Simulation summary

[DFT-PBE] NaLi2LaH6 (Fm-3m, #225): calculated least direct gap = 2.29 eV